Formula; Symmetry; System; Theory; Result
monoclinic WCr3O12 (tungsten chromium oxide); Pm; biaxially strained by +1.5% in the (001) plane; rVV10; "distance from W to its farthest first-shell neighbor 1.926 Å; strain along the (001) plane normal -2.180 %"
monoclinic HfWO5 (hafnium tungsten oxide); Pm; biaxially strained by +3% in the (100) plane; PBEsol; "distance from W to its farthest first-shell neighbor 2.011 Å; strain along the (100) plane normal -1.851 %"
monoclinic strontium zinc tungstate; P2_1/c; [010] axis strained uniaxially by -0.75%; PBEsol; "distance from W to its farthest first-shell neighbor 1.926 Å; mean lateral strain ε_lat 0.228 %"
orthorhombic W2MoO9 (tungsten molybdenum oxide); Cmmm; -; PBE; distance from W to its farthest first-shell neighbor 1.921 Å
orthorhombic MoWP2I2; Pmc2_1; -; r2SCAN+D3(BJ); distance from W to its farthest first-shell neighbor 3.010 Å
orthorhombic ordered WGe0.5Si1.5; Amm2; -; PBEsol; distance from W to its farthest first-shell neighbor 2.698 Å
W2Mo2BP; P21; +1.5% uniaxial strain along [100]; r2SCAN; "distance from W to its farthest first-shell neighbor 2.434 Å; mean lateral strain ε_lat -0.456 %"
orthorhombic WIrO4 (tungsten iridium oxide); Pmmm; [100] axis strained uniaxially by +1%; PBE; distance from W to its farthest first-shell neighbor 2.062 Å